Simulation summary

| crystal | symmetry | functional | remark | calculated band gap [eV] | observed |
|---|---|---|---|---|---|
| orthorhombic CuLi4NBr2 | Immm | HSE | - | 2.43 | - |
| monoclinic Ni2La2I | P2/m | r²SCAN | - | 0.00 | - |
| rhombohedral HfBeO3 | R-3c | HSE | - | 6.41 | - |
| orthorhombic TiK2O3 | Cmcm | GW (G0W0 from r²SCAN) | - | 6.17 | - |
| hexagonal Ni3FeNdB | P6/mmm | r²SCAN | 4f levels left out | 0.00 | - |
| tetragonal CoFeHf2Sb2 | I-42d | GGA-PBE | - | 0.00 | - |
| hexagonal Re4P | P63/mmc | GGA-PBE | - | 0.00 | - |
| tetragonal SnTi2O6 | P42/mnm | r²SCAN | - | 2.06 | - |
| hexagonal Ni9Ti2Hf | P63/mmc | GGA-PBEsol | - | 0.00 | - |
| monoclinic TbK3F6 | P21/c | GGA-PBE | 4f levels left out | 6.42 | - |
| trigonal Bi2ScLi3 | P-3m1 | r²SCAN | - | 0.00 | - |
| tetragonal BeTe | P4/nmm | HSE | - | 2.66 | BeTe (zinc blende, F-43m): band gap = 2.8 eV (300 K, indirect, optical reflection) |